Computed values

| Crystal | System | Method | Remark | Result |
|---|---|---|---|---|
| amorphous indium zinc oxide with an atomic In:Zn ratio of 1:2 | O atom (bonded to 2 In and 2 Zn at 2.05 to 2.20 Å), pristine, quenched model 3 | r²SCAN with semicore states | such values missed their lab check; a learned potential made the glass | ¹⁷O NMR quadrupolar coupling parameter C_Q 2.34 MHz |
| B substituting for Si near the interface of SiO2 on Si3N4 | site in the amorphous SiO2 film, 0.8 Å off interface 2, bonds to 1 nitrogen and 3 oxygen | r²SCAN | one site in one model; the same calculation in HSE06 missed its lab check | effective correlation energy U_eff at charge state 0 1.38 eV |
| amorphous gallium zinc oxide with an atomic Ga:Zn ratio of 5:1 | Zn atom (bonded to 3 O; 3.00 Å from the defect) at interstitial H (charge +1; as a hydroxyl; nearest metals Ga at 2.4 Å, Ga at 2.4 Å, Ga at 2.4 Å, Ga at 2.5 Å and Ga at 2.9 Å) | r²SCAN | not checked against measurements; a learned potential made the glass; without the cell's charged background, about 0.2 eV higher per unit of positive charge; with the core hole its sign may differ | initial-state chemical shift of the Zn 1s binding energy from its mean in the defect-free film 0.61 eV; initial-state ΔBE(Zn 1s) vs. the same atom without the defect 0.14 eV |
| OH-terminated amorphous HfO2 (6.7 OH nm⁻²) | O atom (bonded to C and Ti, and to Hf of the surface; one of 3 alike) of intact adsorbed Ti(OMe)4, surface concentration Γ = 0.84 nm⁻² | PBEsol ΔSCF on r²SCAN+rVV10 geometries | its lab check passed, but had no case like this; one small patch, and a learned potential made the glass; a bond of the surface opens | O 1s BE (vs. E_vac of the adsorbate-free surface, one-point calibration to experiment) 536.10 eV; O 1s relative binding energy (substrate line set to zero) 1.59 eV |